First-principles data

Crystal, Space group, Case, Theory, Remark, Result
Zn4Mg2Se4TeS, "Cm, No. 8", -, PET-MAD-S 1.6 (machine-learned potential), without LO-TO splitting, highest zone-center phonon 338 cm⁻¹
Ti3GaC, "Pm-3m, No. 221", -, SG4, -, lowest optical phonon at the zone centre (negative if imaginary) 167.2 cm⁻¹
MgTeO4, "I-4, No. 82", -, r2SCAN, -, electron effective mass 0.74 electron masses
NiCu, Pmmn, -, PBEsol+SOC, -, magnetic moment 0.12 μB per atom
K2NaLiTeSe, "I212121, No. 24", -, r2SCAN, -, volume 29.9 Å³ per atom
barium hexafluoronickelate(IV), "R-3, No. 148", -, r2SCAN, -, volume 13.7 Å³ per atom
CdSnZn2Te4, "C2/m, No. 12", +3% biaxial (010) strain at constant perpendicular cell length, PET-OMat-S (machine-learned potential), -, lowest optical phonon at the zone centre (negative if imaginary) -51.39 cm⁻¹
InAl3N3As, "Pm, No. 6", under an applied pressure of 16 GPa, r2SCAN, -, lowest optical phonon at the zone centre (negative if imaginary) 75.30 cm⁻¹